Calculated properties

crystal; symmetry; system; method; remark; formation enthalpy [eV/atom]
ordered Hf0.5Zr0.5NiSiGe; Pm; 2:2 superlattice; hybrid DFT (HSE06); -; -0.62
BaSrNi2Sn2; Cm; 1 + 1 superlattice; DFT (r2SCAN); -; -0.48
ordered Ba0.5Ca0.5HgGe; P-3m1; 1:1 superlattice; MS2; doubtful: it includes the strain energy of another functional's geometry; -0.57
Hf2CoPt; P2_1/m; -; DFT (r2SCAN); -; -0.75